DFT results

compound	space group	theory	enthalpy of formation [eV atom⁻¹]
tetragonal Ti2Co3RhIn2	P42/mcm	r²SCAN	-0.4